DFT results

* CrZr31N32 [Pm-3m]: DFT (r2SCAN) (remark: the magnetic order is undecided) net magnetic moment μ 0.00 μB/atom
* ZrHg [P4/mmm]: r2SCAN+rVV10 (remark: the magnetic order is undecided) net magnetic moment μ 0.00 μB/atom
* YCuGa3 [I-4m2]: DFT (r2SCAN) net magnetic moment μ 0.00 μB/atom
* Cu2MgSiSe2S2 [Pmn21]: hybrid DFT (HSE06) net magnetic moment μ 0.00 μB/atom
* Sc3VO6 [Ia-3]: r2SCAN+rVV10 (remark: the magnetic order is undecided) net magnetic moment μ 0.00 μB/atom
* Ba2Rh2Pb [Immm]: DFT (r2SCAN) net magnetic moment μ 0.00 μB/atom
* Y4Sb3Se [Cmmm]: DFT (PBEsol) net magnetic moment μ 0.00 μB/atom
* Zr6In2N [Fm-3m]: DFT (r2SCAN) (remark: the magnetic order is undecided) net magnetic moment μ 0.11 μB/atom
* Ba5La3Te8 [R-3m]: DFT (r2SCAN) net magnetic moment μ 0.00 μB/atom
* La24Al7SbO48 [Cm]: hybrid DFT (HSE06) net magnetic moment μ 0.00 μB/atom
* FeAsS [P21/c]: DFT (r2SCAN) net magnetic moment μ 0.00 μB/atom
* GdRuO4 [C2/c]: DFT (r2SCAN) net magnetic moment μ 0.00 μB/atom